Mg4NbS5 (space group I4/m)
functional: SG4
volume per atom: 16.7 Å^3/atom

In4Sb3Se (space group Pmm2)
functional: PBEsol
frequency of the lowest Γ-point optical mode (negative values denote imaginary frequencies): 16.87 cm-1

ordered Cd0.25Mg0.75O (space group R-3m)
functional: HSE06
remark: doubtful
directionally averaged hole effective mass (harmonic mean): 0.959 mₑ

BiSb3S2Te4 (space group R3m)
functional: PET-OMat-S+D3(BJ) (machine-learned potential)
incompressibility: 33 GPa

K2SeI4 (space group I4/mmm)
functional: HSE06
computed bandgap: 2.17 eV

Mg6HgO7 (space group I4/mmm)
functional: PBEsol
incompressibility: 143 GPa

HfZr4Se10 (space group P-3m1), +3% uniaxial strain along [11-20], other dimensions held
functional: r²SCAN+rVV10
frequency of the lowest Γ-point optical mode (negative values denote imaginary frequencies): 12.47 cm-1

SrSnPbTe3 (space group Imm2)
functional: PBEsol
incompressibility: 42 GPa

CsAuS (space group Cmcm)
functional: r2SCAN
modulus of rigidity (Hill average): 6.74 GPa
VRH Young's modulus: 17.69 GPa
VRH Poisson's ratio: 0.311
longitudinal sound velocity vl (polycrystalline): 2.045 km s⁻¹
aggregate shear-wave velocity VS: 1.070 km s⁻¹

ordered In0.2Al0.8Sb0.2As0.8 (space group R3m), (11-20)-plane biaxial strain: -1%
functional: rVV10
computed bandgap: 0.49 eV

CaTaIr2Al (space group I-4m2)
functional: LDA
volume per atom: 18.5 Å^3/atom

AlBiO3 (space group C2/m), (001) plane strained biaxially by +2%, remaining dimensions unchanged
functional: r2SCAN
computed smallest direct gap: 3.546 eV